Computed values

When trigonal Cu2DyO4Tm (P-3m1) is calculated with HSE06 (remark: 4f levels left out), the theoretical direct band gap is 4.07 eV.